First-principles data

Formula & Space group & System & Functional & Remark & Result \\
\hline
amorphous-phase ZnSnO3 & - & reaction Zn-O + HF → Zn-F + H-O of one molecule with one Zn-O bond, at one 1.93 Å bond picked as typical, with the attacked Zn bonded to 4 O, and the leaving O to 3 Zn and 1 Sn at angles of 110°, 119° and 126° to the bond, before the molecule comes & r2SCAN+rVV10 & a learned potential made the glass & net charge on the attacked Zn by Bader partitioning 1.32 e; Bader charge on the leaving O atom -1.26 e \\
quartz (SiO2) & #154 & carbon dopant on an oxygen site neighboring an interstitial potassium atom, μ_tot(q = +1) = 2 μB, μ_tot(q = 0) = 1 μB, q = 0 in a metastable atomic configuration & HISS & such values missed their lab check & emission FWHM at 0 K for electron capture in charge state +1 0.59 eV; emission bandwidth at 0 K for hole capture by a center of charge 0 0.62 eV \\
periclase (MgO) & - & nitrogen dopant on an oxygen site neighboring a sodium dopant on a magnesium site, charge +3, spin 1/2, about C1 symmetry, nucleus: O with 1 N at 1.36 Å, 3 Mg at 2.12 to 2.34 Å and 1 Na at 2.21 Å, 1.36 Å from the atom with the most spin & r2SCAN on HSE06 geometries & in a test radical the isotropic part was over 25% off the all-electron value & isotropic part of the ¹⁷O hyperfine tensor -25.3 MHz; ¹⁷O anisotropic HFCC A_aniso (A∥ = A_iso + 2A_aniso) -29.8 MHz \\
Ir & #225 & substitutional Sb on the Ir site at the 1/2⟨110⟩ edge dislocation, 1/2⟨110⟩(111) slip system, dislocation line along ⟨112⟩, one defect every 9.4 Å along the dislocation & RPBE on PBEsol geometries & the same calculation in r2SCAN missed its lab check in other metals & E_b to the dislocation, positive if attractive 1.85 eV \\
CH2NH* → CHNH* + H* over the clean Al-terminated D023-ZrAl3(110) surface & - & - & harmonic transition-state theory on optB88-vdW//rev-vdW-DF2 & the same calculation in rev-vdW-DF2 missed its lab check on barriers & 200 °C forward rate constant, log10(k/s⁻¹) 5.7; 300 °C forward rate constant, log10(k/s⁻¹) 7.0; 400 °C forward rate constant, log10(k/s⁻¹) 7.9; base-10 logarithm of the per-site reverse rate constant in s⁻¹ at 300 °C and unit coverages 6.6; log10 of the reactive sticking probability at 300 °C 0.0 \\
non-polar orthorhombic (Pbcn) HfO2 with N on 1.56% of the anion sites and H on 1.56% of the anion sites & - & Hf32O62NH supercell, cell shape and volume relaxed to zero stress & HSE06 on r2SCAN+rVV10 geometries & not checked against measurements & calculated bandgap (counting any defect levels) 5.45 eV \\
oxidation of the Si-Ge linkage of the cluster SiH3-GeH3, modelling SiGe, by aqueous CH₃COOOH in the presence of HF & - & one-step oxidation mechanism, with 3 additional explicit waters, etchant as a preformed complex at 1 M & r2SCAN-D4/SMD//B3LYP-D4 & this method missed its lab check & ΔG(separated reactants → reactant complex) at 25 °C 27.3 kJ mol⁻¹; Gibbs free energy of activation from the separated reactants, Si–O and Ge–O forming, Si–Ge and O–O breaking, 2 H transferred, T = 25 °C 77.1 kJ mol⁻¹; ΔG of the product complex vs. separated reactants (25 °C) -396.8 kJ mol⁻¹ \\
a bilayer of GaSe-type Ga2SSe (Se-Ga-Ga-S from the bottom) on PtSe2 midway between AbC AccA and AbC BaaB stacking & - & sites lettered from the bottom, anions in capitals, strained to a common lattice & DFT-LDA & not checked against measurements & energy relative to AbC AccA stacking 17.77 meV per unit cell; interlayer distance between facing atomic planes 3.098 angstrom; electrostatic potential jump from the vacuum below to the vacuum above -40.0 mV \\
amorphous oxide of In and Ga in the atomic ratio 2:1 & - & O atom (bonded to 2 In and 1 Ga at 1.86 to 2.06 Å), defect-free quenched configuration #3 & r2SCAN with semicore states & such values missed their lab check; a learned potential made the glass & electric quadrupole coupling constant C_Q of the O-17 nucleus 4.86 MHz \\
CH3CH(CH3)OH adsorbed on a (111) rhodium surface already carrying 1.9 acetylacetonate groups per square nanometer & - & 1.57 nm² cell, acac: acetylacetonate & optB88-vdW//rev-vdW-DF2 & the same calculation in rev-vdW-DF2 missed its lab check on clean surfaces & adsorption energy ΔE_ads (exothermic negative) -1.22 eV \\
near-interfacial O_i defect in the a-HfO2/single-layer WS2 heterostructure & - & 0.1 Å into the monolayer WS2 from interface 1, bonded to 1 S at charge 0, bonded to 1 H + 1 Hf at charge -2 & TASK & one site in one model; the defect moves or rebonds away from this site; its depth differs with its charge; the same calculation in HSE06 missed its lab check & effective Hubbard correlation energy U of the defect at charge -1 -1.89 eV \\
zinc-blende GaAs & - & carbon dopant on an arsenic site neighboring a selenium dopant on an arsenic site, in the q = 0 charge state & r2SCAN meta-GGA & such values missed their lab check, which had only other elements; one k-point can split like atoms by about 0.3 eV & initial-state Ga 2p BE shift vs. the perfect crystal (avg. of 2 atoms, 6.4 Å from defect center) -0.12 eV \\
Zn single atom on a free-standing 1H-WSe2 monolayer with a single O-for-Se substitution in the top Se layer & - & adsorption from the upper side, relaxed & r2SCAN+rVV10 & this method missed its lab check & out-of-plane position relative to the sheet centre plane 3.52 angstrom \\
H-terminated 4H-SiC(0001) (one H per surface Si atom) & - & etch step (*C)3Si• + F2(g) → (*C)3SiF + F(g) (the dangling bond taking F from F2), 0.98 nm² slab model & r2SCAN+rVV10 & on the hexagonally stacked one of this polytype's two terraces; other bonds change too & ZPVE term in ΔE_r (sep. reactants → sep. products) 0.02 eV \\
polar orthorhombic (Pca21) Hf0.5Zr0.5O2 with Ta on 12.5% of the cation sites and N on 6.25% of the anion sites & - & stress-free, one quasi-random Hf14Zr14Ta4O60N4 cell & DFT-LDA & - & tr(ε^S)/3 (static, relative) 24.2; ε_11^S (static, a = long axis) 21.6; constant-strain static dielectric constant, b-axis component 26.0; ε_33^S (static, polar axis c) 24.9 \\
ordered inverse spinel Zn2SnO4 & #91 & aluminum dopant on a tin site & DD-RSH-CAM & - & nearest-neighbour Al–O distance, charge state +1 1.84 angstrom; displacement of Al from the lattice site in charge state +1 0.25 angstrom; nearest-neighbour Al–O distance, charge state -1 1.89 angstrom; displacement of Al from the lattice site in charge state -1 0.00 angstrom \\
Ti2AlC & #194 & lanthanum dopant on an aluminum site & RPBE on r2SCAN geometries & not checked against measurements & dissolution energy of La with elemental bulk La and Al as reference states 1.99 eV \\
aqueous oxidation of the Si-C bond of Si(OH)2F-CH3 (a cluster model of a low-k organosilicate) by HO2⁻ & - & reactants plus 3 explicit H2O, etchant conc. 1 M, multistep oxidative route & LC-ωPBE-D3(BJ)/SMD//B3LYP-D4 & this method missed its lab check & ΔG(separated reactants → reactant complex) at 25 °C -14.9 kJ mol⁻¹; free energy of the Si–O bond-forming transition state TS1 relative to the isolated reactants at 25 °C 23.7 kJ mol⁻¹; Gibbs free energy of the intermediate (adduct) relative to the separated reactants at 25 °C -1.7 kJ mol⁻¹; relative Gibbs free energy of transition state 2 vs. separated reactants, C–O bond forming, Si–C and O–O bonds breaking and H transfer, at 25 °C 143.1 kJ mol⁻¹; ΔG of the product complex vs. separated reactants (25 °C) -338.0 kJ mol⁻¹ \\
C & Fd-3m & Sc on C's site, charge 0, spin 1/2, about Cs symmetry, nucleus: C with 4 C at 1.51 to 1.55 Å, 2.2 Å from the atom with the most spin, mean of 2 alike & PBEsol on HSE06 geometries & - & isotropic ¹³C hyperfine coupling constant 9.82 MHz; axial component b of the carbon-13 hyperfine tensor (A∥ = a + 2b) 2.06 MHz; net spin within the atom's Voronoi cell 0.015 electrons \\
alpha-Al2O3 & - & tellurium dopant on an oxygen site, net magnetization 1 μB (q = -1), 0 μB (q = -2) & DD-r2SCAN & one charge is never the lowest (negative U); such values missed their lab check & emission bandwidth at 0 K for hole capture by a center of charge -2 0.89 eV \\
t-phase HfO2 (space group P42/nmc) with 12.5 cation% Y and 6.25 cation% Mo & - & fully relaxed, single Hf26Y4Mo2O64 SQS & r2SCAN+rVV10 & the tetragonal cell is distorted, and is tetragonal only on average & average Born effective charge of Y 4.00 e; average Born effective charge of Hf 5.30 e; average Born effective charge of Mo 6.08 e; average Born effective charge of O -2.60 e \\
surface reaction NH3(ads) + Cl(ads) → NH2(ads) + HCl(ads) on Ru(0001) bearing 5.9 preadsorbed Cl per nm² & - & lateral cell area: 1.02 nm² & harmonic transition-state theory on rev-vdW-DF2 & this method missed its lab check on clean surfaces' barriers & log10 of the forward rate coefficient in s⁻¹ per surface site at 200 °C, for unit coverages of the reactants -7.2; log10 of the forward rate coefficient in s⁻¹ per surface site at 300 °C, for unit coverages of the reactants -3.8; log10 of the forward rate coefficient in s⁻¹ per surface site at 400 °C, for unit coverages of the reactants -1.4; base-10 logarithm of the per-site reverse rate constant in s⁻¹ at 300 °C and unit coverages 8.3 \\
a-InGaZnO (In:Ga:Zn = 2:1:3) & - & 13 O atoms (those within 4 Å of the defect) at interstitial H (charge -1; as H on metal; nearest metals Ga at 1.6 Å, In at 2.1 Å, In at 2.9 Å, Zn at 3.4 Å and Ga at 3.7 Å) & r2SCAN meta-GGA & not checked against measurements; a learned potential made the glass; usually not the lowest form at this charge; includes a lasting rearrangement of the glass; without the cell's charged background, about 0.2 eV higher per unit of positive charge & initial-state ⟨E_B(defect) − E_B(no defect)⟩ for the O 1s level of the same atoms -0.12 eV \\
wurtzite GaN with 4.17% of the anions replaced by As & - & σ = 0, Ga48N46As2 cell, lowest unconstrained +P → −P path found for 48 f.u. & HSE06 on r2SCAN+rVV10 geometries & - & calculated bandgap (at the transition state) 2.26 eV \\